Simulation summary

Calculations on the removal of one surface atom as SiI2(g) on I-exchanged Si(100)-(2×1):H (one H per dimer atom) with 3.4 H per nm² converted to I (1.18 nm² cell) with HSE06//r2SCAN+rVV10 (remark: not checked against measurements; an upper bound) yield a lowest-energy removal cost among the sites examined, any ligands taken off the surface of 5.84 eV.